When Ca7Cr4O24P2 (P1, No. 1) is calculated with r2SCAN+U, the electronic permittivity is 3.00, the lowest optical vibration is 42 cm⁻¹, the highest vibration at Γ, with the longitudinal shift is 1116 cm⁻¹ and the polar coupling factor 1/ε∞ − 1/ε0 is 0.223.